LuTa7O19 [P-6c2, No. 188]; DFT-r2SCAN; highest phonon frequency 991 cm-1; mean phonon frequency 376 cm-1; Debye temperature of the mean phonon frequency 721 K; widest phonon gap 25 cm-1; zero point energy 69.9 meV/atom; isochoric specific heat at 298 K 0.288 J/(g K)
Cd2ZnSe3 [Imm2]; r2SCAN+rVV10; highest phonon frequency 233 cm-1; highest longitudinal phonon frequency at gamma 233 cm-1; mean phonon frequency 134 cm-1; Debye temperature of the mean phonon frequency 257 K; widest phonon gap 8 cm-1; zero point energy 24.9 meV/atom
TlF3 [Pnma, No. 62]; DFT-r2SCAN; highest phonon frequency 517 cm-1; highest longitudinal phonon frequency at gamma 517 cm-1; mean phonon frequency 234 cm-1; Debye temperature of the mean phonon frequency 450 K; widest phonon gap 0 cm-1; zero point energy 43.6 meV/atom
CaMgP2O7 [P-1, No. 2]; DFT-r2SCAN; highest phonon frequency 1245 cm-1; highest longitudinal phonon frequency at gamma 1244 cm-1; mean phonon frequency 497 cm-1; Debye temperature of the mean phonon frequency 954 K; widest phonon gap 178 cm-1; zero point energy 92.5 meV/atom
Sr2SnS3F2 [Pnma, No. 62]; DFT-r2SCAN; highest phonon frequency 427 cm-1; mean phonon frequency 194 cm-1; Debye temperature of the mean phonon frequency 372 K; widest phonon gap 19 cm-1; zero point energy 36.0 meV/atom; isochoric specific heat at 298 K 0.428 J/(g K)
SrLaO2(O2) [Cm, No. 8]; DFT-r2SCAN (remark: may be too low, without LO-TO splitting); highest phonon frequency 1158 cm-1
SrAl2TeO6 [C2/c, No. 15]; DFT-r2SCAN; highest phonon frequency 896 cm-1; highest longitudinal phonon frequency at gamma 893 cm-1; mean phonon frequency 397 cm-1; Debye temperature of the mean phonon frequency 762 K; widest phonon gap 109 cm-1; zero point energy 73.9 meV/atom
TiW [Amm2]; DFT-r2SCAN; highest phonon frequency 297 cm-1; mean phonon frequency 175 cm-1; Debye temperature of the mean phonon frequency 336 K; widest phonon gap 0 cm-1; zero point energy 32.5 meV/atom; isochoric specific heat at 298 K 0.202 J/(g K)
Ca4MgSi2N6 [Fddd, No. 70]; DFT-r2SCAN; highest phonon frequency 960 cm-1; highest longitudinal phonon frequency at gamma 960 cm-1; mean phonon frequency 402 cm-1; Debye temperature of the mean phonon frequency 772 K; widest phonon gap 79 cm-1; zero point energy 74.8 meV/atom
In3GeO6 [Cmc2_1, No. 36]; DFT-r2SCAN (remark: may be too low, without LO-TO splitting); highest phonon frequency 700 cm-1
B-V2O5 [C2/c, No. 15]; DFT-r2SCAN; highest phonon frequency 1008 cm-1; highest longitudinal phonon frequency at gamma 1008 cm-1; mean phonon frequency 427 cm-1; Debye temperature of the mean phonon frequency 819 K; widest phonon gap 0 cm-1; zero point energy 79.4 meV/atom
RbScS2 [R-3m, No. 166]; DFT-r2SCAN; highest phonon frequency 369 cm-1; highest longitudinal phonon frequency at gamma 369 cm-1; mean phonon frequency 184 cm-1; Debye temperature of the mean phonon frequency 352 K; widest phonon gap 0 cm-1; zero point energy 34.1 meV/atom
Cs2CoSe2 [Ibam]; r2SCAN+rVV10; highest phonon frequency 239 cm-1; highest longitudinal phonon frequency at gamma 239 cm-1
Ca2NiTiO6 [R-3, No. 148]; r2SCAN+U; highest phonon frequency 799 cm-1; mean phonon frequency 357 cm-1; Debye temperature of the mean phonon frequency 685 K; widest phonon gap 77 cm-1; zero point energy 66.4 meV/atom; isochoric specific heat at 298 K 0.678 J/(g K)
Bi2SbSe3 [P-3m1, No. 164]; r2SCAN+rVV10 (remark: may be too low, without LO-TO splitting); highest phonon frequency 195 cm-1
Ca2(CN2)F2 [P-3m1, No. 164]; DFT-r2SCAN; highest phonon frequency 2217 cm-1; highest longitudinal phonon frequency at gamma 2217 cm-1; mean phonon frequency 426 cm-1; Debye temperature of the mean phonon frequency 817 K; widest phonon gap 724 cm-1; zero point energy 79.2 meV/atom
Sr2BN2Cl [Pnma, No. 62]; DFT-r2SCAN; highest phonon frequency 1762 cm-1; mean phonon frequency 361 cm-1; Debye temperature of the mean phonon frequency 693 K; widest phonon gap 627 cm-1; zero point energy 67.1 meV/atom; isochoric specific heat at 298 K 0.474 J/(g K)
Nb3Si(PO4)6 [R3, No. 146]; DFT-r2SCAN (remark: has imaginary modes; may be too low, without LO-TO splitting); highest phonon frequency 1312 cm-1
NaLiB2N2H10 [P-1]; DFT-r2SCAN; highest phonon frequency 3532 cm-1; mean phonon frequency 1111 cm-1; Debye temperature of the mean phonon frequency 2132 K; widest phonon gap 1080 cm-1; zero point energy 206.6 meV/atom; isochoric specific heat at 298 K 1.85 J/(g K)
Sc11Ge10 [I4/mmm, No. 139]; DFT-r2SCAN; highest phonon frequency 334 cm-1; mean phonon frequency 175 cm-1; Debye temperature of the mean phonon frequency 335 K; widest phonon gap 16 cm-1; zero point energy 32.5 meV/atom; isochoric specific heat at 298 K 0.402 J/(g K)
Ba3Al10GeO20 [C2/m, No. 12]; DFT-r2SCAN; highest phonon frequency 991 cm-1; highest longitudinal phonon frequency at gamma 989 cm-1; mean phonon frequency 442 cm-1; Debye temperature of the mean phonon frequency 849 K; widest phonon gap 21 cm-1; zero point energy 82.3 meV/atom
La3SbO7 [Cmcm]; DFT-r2SCAN; highest phonon frequency 707 cm-1; mean phonon frequency 302 cm-1; Debye temperature of the mean phonon frequency 579 K; widest phonon gap 14 cm-1; zero point energy 56.1 meV/atom; isochoric specific heat at 298 K 0.345 J/(g K)
La2MoO6 [P2_1/c, No. 14]; DFT-r2SCAN; highest phonon frequency 759 cm-1; mean phonon frequency 321 cm-1; Debye temperature of the mean phonon frequency 616 K; widest phonon gap 49 cm-1; zero point energy 59.7 meV/atom; isochoric specific heat at 298 K 0.380 J/(g K)
C4H2O3 [P2_12_12_1, No. 19]; r2SCAN+rVV10; highest phonon frequency 3279 cm-1; mean phonon frequency 922 cm-1; Debye temperature of the mean phonon frequency 1769 K; widest phonon gap 1377 cm-1; zero point energy 171.5 meV/atom; isochoric specific heat at 298 K 1.03 J/(g K)